Calculated properties

crystal  symmetry  method  vacuum work function [eV]
GePt3(0 1 1) surface  Imma, orthorhombic  r²SCAN  5.29